Computed values

(CH$_{3}$)$_{3}$CN loss from MoO((CH$_{3}$)$_{3}$CN)* to give MoO* + (CH$_{3}$)$_{3}$CN* on molybdenum (110)
functional: r²SCAN+rVV10//rev-vdW-DF2
remark: the same calculation in rev-vdW-DF2 missed its lab check; a ligand is bound by another atom than usual; no saddle, and the path may rise further
energy barrier of the proposed pathway from the adsorbed reactant: 0.42 eV

reaction AlCpI2* → AlCpI* + I* on Al/Co-terminated CoAl(110)
functional: r²SCAN+rVV10//rev-vdW-DF2
remark: the same calculation in rev-vdW-DF2 missed its lab check; a bond is so stretched that an adsorbate may be little more than its pieces; close to its periodic image, so may depend on the cell's size; the barrier may be far too high, as the path may not begin at the reactant's lowest pose; no saddle was found on the path; the slab's lower magnetic state isn't used
energy barrier of the proposed pathway from the adsorbed reactant: 0.58 eV

RuO$_{2}$* → RuO* + O* on Ru(0001) precovered with 15.7 Si/nm², slab area 1.02 × 10⁻¹⁴ cm² per cell
functional: RPBE//rev-vdW-DF2
remark: the layer is metastable; no saddle was found on the path
energy barrier of the proposed pathway from the adsorbed reactant: 0.14 eV
maximum energy along the proposed path relative to the separately adsorbed products: 0.49 eV
barrier along the proposed path, relative to the gas-phase reactant: -4.94 eV

loss of the CH$_{3}$C(O)CC(CH$_{3}$)O ligand from Ir(CH$_{3}$C(O)CC(CH$_{3}$)O)* to the Ir(211) surface, leaving Ir*
functional: optB88-vdW//rev-vdW-DF2
remark: the same calculation in rev-vdW-DF2 missed its lab check; no saddle, and the path may rise further
energy barrier of the proposed pathway from the adsorbed reactant: 0.39 eV

MoOBr$_{3}$* dissociation to MoOBr$_{2}$* + Br* over the hexagonal MoSi$_{2}$(10$\bar{1}$1) surface with Si termination
functional: r²SCAN+rVV10//rev-vdW-DF2
remark: the same calculation in rev-vdW-DF2 missed its lab check; the surface itself rearranges; no saddle, as the path falls straight to the products; the top lies below the separated reactants or products
energy barrier of the proposed pathway from the adsorbed reactant: -0.08 eV

the reaction Al(CH3CH(CH2)CH3)2(EtCp)* → Al(CH3CH(CH2)CH3)2* + (EtCp)* on Al-terminated RuAl(100)
functional: rev-vdW-DF2
remark: this method missed its lab check; no saddle, and the path may rise further; the top lies below the separated reactants or products
energy barrier of the proposed pathway from the adsorbed reactant: 0.05 eV
barrier along the proposed path, relative to the gas-phase reactant: -1.93 eV

reaction Ni(CH3C(O)CC(CH3)O)(acac)* → Ni(acac)* + CH3C(O)CC(CH3)O* on Al/Ni-terminated NiAl(110), acac: acetylacetonate
functional: r²SCAN+rVV10//rev-vdW-DF2
remark: the same calculation in rev-vdW-DF2 missed its lab check; no saddle was found on the path
energy barrier of the proposed pathway from the adsorbed reactant: 0.23 eV

the reaction CF2* → CF* + F* on W(110)
functional: optB88-vdW//rev-vdW-DF2
remark: the same calculation in rev-vdW-DF2 missed its lab check; no saddle, as the path falls straight to the products; the top lies below the separated reactants or products
energy barrier of the proposed pathway from the adsorbed reactant: -0.05 eV

the reaction Ta((CH3)3CN)* → Ta* + (CH3)3CN* on N-terminated ε-TaN(10-11)
functional: optB88-vdW//rev-vdW-DF2
remark: the same calculation in rev-vdW-DF2 missed its lab check; no saddle, and the path may rise further
energy barrier of the proposed pathway from the adsorbed reactant: 1.09 eV

surface step Ru(CO)$_{4}$(ads) → Ru(CO)$_{3}$(ads) + CO(ads) on CsCl-structured RuSi(110) with mixed Ru/Si termination
functional: RPBE//rev-vdW-DF2
remark: an earlier saddle may be higher; it probably has a faster way to split; no saddle was found on the path
energy barrier of the proposed pathway from the adsorbed reactant: 0.29 eV
barrier along the proposed path, relative to the gas-phase reactant: -1.55 eV